* CuCdHgGaSe4 [C2]: DFT-PBEsol mixing energy relative to CuHg2GaSe4 and CuCd2GaSe4 in the I-42m structure 0.681 meV per atom
* ordered CuCd0.5Hg1.5GaSe4 [C2]: vdW-DF-C09 (remark: doubtful: it includes the strain energy of another functional's geometry) mixing energy relative to CuHg2GaSe4 and CuCd2GaSe4 in the I-42m structure 0.060 meV per atom